Task: estimate the HSE06 hybrid DFT result for an O vacancy near the amorphous Al2O3/β-Ga2O3(-201) interface (3.3 Å into the β-Ga2O3 layer from interface 1, site with 3 gallium neighbours) (remark: one site in one model; a metastable level; this method missed its lab check).
Answer: vertical level above valence band of β-Ga2O3 (charge +1 to +2) 1.31 eV, reorganization energy in the final charge state, q = +1 → +2 1.95 eV and ΔQ (+2/+1) 10.2 amu^½ Å

Q: What does HSE06 hybrid DFT give for an O vacancy near the amorphous SiO2/β-Ga2O3(-201) interface (6.1 Å into the β-Ga2O3 layer from interface 2, site with 4 gallium neighbours) (remark: one site in one model; a metastable level; not converged with the cell's size; an unsure charge correction; this method missed its lab check; includes rebonding)?
A: The vertical level above valence band of β-Ga2O3 (charge +1 to +2) is 1.08 eV, the reorganization energy in the final charge state, q = +1 → +2 is 2.43 eV and the ΔQ (+2/+1) is 16.3 amu^½ Å.